First-principles data

Compound & Space group & System & Theory & Remark & Result & experiment \\
\hline
intermetallic CoInNi & P3m1 & - & rSCAN & - & density of states within about 0.4 eV of the Fermi level 0.844 states/eV per atom; largest spin moment on one atom 1.872 μB & - \\
lithium tungsten oxide LiWO$_2$ & R$\bar{3}$m & - & PBEsol & - & density of states at the Fermi level 0.208 states/eV per atom; mean Fermi velocity 8.222 10⁵ m/s & - \\
Pb9Si7 & Cm & - & r2SCAN & - & mean distance from the Pb site to its 4 nearest neighbours 2.788 Å & - \\
CsGaOSe & Pmm2 & - & PBEsol & - & longest distance from Se to its first shell of neighbours 2.429 Å & - \\
cadmium zinc selenide Cd$_4$Zn$_3$Se$_7$ & Imm2 & - & PBE & - & density 5.264 g/cm³; mean distance to the nearest neighbour 2.562 Å; lattice constant a 4.231 Å; lattice constant b 29.94 Å; lattice constant c 5.970 Å; mean distance from the Se site to its 4 nearest neighbours 2.602 Å & - \\
TaO2 & Pa-3 & - & LDA & - & bulk modulus 304 GPa & - \\
CaZrCo4Si4 & C2/m & - & PBEsol & - & shortest distance from Zr to its first shell of neighbours 2.895 Å; longest distance from Zr to its first shell of neighbours 3.077 Å & - \\
SnSi5 & P3m1 & - & PBE & without LO-TO splitting & highest zone-center phonon frequency 477 cm-1 & - \\
HfGeTi2O8 & Pmm2 & -3% biaxial strain in the (001) plane, other dimensions held & SCAN & - & calculated smallest direct gap 3.212 eV & - \\
In2SeS & P-3m1 & - & PBE+D4 & without LO-TO splitting & highest zone-center phonon frequency 278 cm-1 & - \\
ordered TiSi$_{0.5}$Ge$_{0.5}$ & Pmma & - & PBEsol & - & bulk modulus 116 GPa & - \\
AlB$_2$As$_3$ & P$\bar{6}$m2 & at 2 GPa & PBE+D3(BJ) & - & volume 16.8 Å³/atom & - \\
sodium gold oxide NaAu$_3$O$_2$ & P$\bar{3}$m1 & - & MACE-MPA-0 (machine-learned potential) & - & formation energy -0.31 eV/atom & - \\
yttrium cadmium selenide Y$_2$CdSe$_4$ & P3m1 & - & revTPSS & - & volume 33.8 Å³/atom & - \\
ScYN2 & R-3m & - & LDA & doubtful: it includes the strain energy of another functional's geometry & formation energy -2.42 eV/atom & - \\
2H-AlN & - & +1.2% shear strain between [0001] and [1-100] & RPBE+D4 & - & lowest optical phonon at the zone centre (negative if imaginary) 233.5 cm⁻¹; mean electronic relative permittivity 4.470 & unstrained AlN (P63mc): electronic permittivity 4.6 \\